Calculations on the etch step (*O)3Si(OH) + HF(g) → (*O)2SiF(OH) + *OH (HF breaking the Si-O back bond) on amorphous SiO2 with 4.1 OH per nm² (at a site where one Si atom starts bonded to O at 1.59, O at 1.61, O at 1.64, O at 1.65 Å, 1.45 nm² cell) with r²SCAN+rVV10 (remark: this method missed its lab check on barriers; a higher saddle may lie on the way; one patch of a glass that a learned potential made; one site of one small amorphous model; the surface is metastable, as it has a lower form) yield a barrier height measured from the adsorbed state of 1.38 eV, a transition-state energy relative to the separated reactants of 0.64 eV and a reverse activation energy of 0.85 eV.
Calculations on the reaction Si-H* + SiHCl3 → Si-SiCl3* + H2 on H/Si(110) (1 H on each first-layer Si) (1.25 nm² supercell) with HSE06-D3(BJ)//r²SCAN+rVV10 (remark: r2SCAN+rVV10 missed its lab check on barriers) yield a barrier height measured from the adsorbed state of 2.46 eV and a transition-state energy relative to the separated reactants of 2.06 eV.